Formula	Symmetry	System	Functional	Average nearest-neighbour interatomic distance [angstrom]	Slab thickness between the outermost nuclei [angstrom]	Minimum atomic pair distance r_min [angstrom]
orthorhombic DyCoSi(100) slab	Pnma, No. 62	film 3.5 angstroms in thickness	DFT-PBE	2.345	2.048	2.273
Zr4PtZn	C2/m	(100) surface, 16.3 Å film	DFT-PBEsol	2.837	14.14	2.759
monoclinic CoAuSb4(110) slab	P2/m, No. 10	film 6.3 angstroms in thickness	DFT-PBEsol	2.485	4.277	2.432
rutile titanium dioxide(110) slab	-	film 12.9 angstroms in thickness	DFT (LDA)	1.854	12.38	1.781
trigonal GeSiCSn(11-20) slab	P3m1, No. 156	film 3.7 angstroms in thickness	DFT-PBE	2.003	2.931	1.774
monoclinic TaW(100) slab	P2/m, No. 10	film 3.8 angstroms in thickness	DFT-PBE	2.540	2.485	2.323
BaSrNF	R3m	(11-20) surface, 7.7 Å film	DFT-PBEsol	2.425	6.085	2.377
cubic Be3Mn(111) slab	Pm-3m, No. 221	film 5.6 angstroms in thickness	DFT-PBEsol	2.195	3.871	2.129